Calculated properties

Crystal; Method; Result
TaC on 1.2 nm HfO2 and 0.4 nm SiO2, cap plane with 1 Sc and 2 Ta, oxygen plane with 3 C; our DFT code (LDA); "threshold voltage 0.216 V; sheet carrier concentration in the channel 11.6 10¹²/cm²; effective workfunction 4.40 eV; work of separation (WoS) 8.77 J m⁻²"
ZrN-gated HfO2/SiO2 bilayer (1.8 nm/0.7 nm) containing 3 cap-plane Sc along with 3 O-plane and 4 contact-plane vacancies; our DFT code (PBE); "threshold voltage 0.896 V; base-10 logarithm of the gate leakage current density -9.57 A/cm²; effective workfunction 5.10 eV; work of separation (WoS) 5.43 J m⁻²"
TiN on 1.8 nm HfO2 and 0.75 nm SiO2, cap plane with 1 Y; our DFT code (LDA); "threshold voltage -0.266 V; sheet carrier concentration in the channel 15.1 10¹²/cm²; effective workfunction 3.94 eV; work of separation (WoS) 5.34 J m⁻²"
HfN/2.1 nm HfO2/0.5 nm SiO2 (O plane: 3 N, 2nd plane: 4 C); our DFT code (LDA); "threshold voltage -0.264 V; base-10 logarithm of the gate leakage current density -1.61 A/cm²; sheet carrier concentration in the channel 17.8 10¹²/cm²; effective workfunction 3.93 eV; work of separation (WoS) 8.79 J m⁻²"
TiC on 1.8 nm HfO2 and 0.7 nm SiO2, oxygen plane with 3 N, contact plane with 4 Al, second plane with 2 B; drift-diffusion with the PBEsol/HSE06 barrier; threshold voltage 0.210 V
WC on 2.8 nm HfO2 and 0.4 nm SiO2, oxygen plane with 1 N, contact plane with 1 Pd and 2 Pt; our DFT code (LDA); "threshold voltage 0.661 V; base-10 logarithm of the gate leakage current density -9.18 A/cm²; sheet carrier concentration in the channel 0.748 10¹²/cm²; effective workfunction 4.87 eV; work of separation (WoS) 4.72 J m⁻²"
MoC/HfO2/SiO2 (t_HfO2 = 2.4 nm, t_SiO2 = 0.7 nm, cap plane: 1 Al); VASP (PBE); "threshold voltage -0.223 V; base-10 logarithm of the gate leakage current density -4.04 A/cm²; sheet carrier concentration in the channel 13.5 10¹²/cm²; effective workfunction 3.99 eV"
HKMG stack (NbN gate, 1.4 nm HfO2, 0.8 nm SiO2 IL) with 1 Al at the cap plane, 3 N at the O plane, 1 Re + 3 W at the contact plane and 4 C at the 2nd plane; VASP (PBE); "threshold voltage 0.437 V; base-10 logarithm of the gate leakage current density -3.31 A/cm²; sheet carrier concentration in the channel 3.75 10¹²/cm²; effective workfunction 4.64 eV"